DFT results

Compound & Method & Shear modulus μ [GPa] & Young's modulus (Y) [GPa] \\
\hline
NaCl-type barium polonide & DFT (PBEsol) & 16 & 40 \\